First-principles data

DFT (r2SCAN) predicts that the (101) facet of monoclinic manganese bismuth selenide (Bi2MnSe4) [C2/m] has a γ_surf of 0.3 J m⁻².

r²SCAN+rVV10 predicts that rhombohedral Sn3 Te4 [R-3m] has a B0 of 33 GPa.

DFT (r2SCAN) gives wadsleyite (magnesium orthosilicate) [Imma] an ε_inf of 2.87, a lowest optical phonon frequency ω_opt(Γ) of 191 cm^-1 and a highest Γ-point phonon frequency including LO–TO splitting of 1042 cm^-1.

DFT (r2SCAN) predicts that AlB2-type titanium diboride(10-12) surface has a γ_surf of 3.9 J m⁻².

r²SCAN+rVV10 gives Sc5GeS5 [C2/m] a V/N of 20 A^3/atom.

r²SCAN+U gives Mn2FeTaO6 [R3] a B0 of 168 GPa.

DD-r²SCANH predicts that SiS2 [P21/c] has a theoretical band-gap energy of 4.7 eV.

DFT (r2SCAN) gives rhombohedral Ag1 O2 Tl1 [R-3m] a B0 of 105 GPa.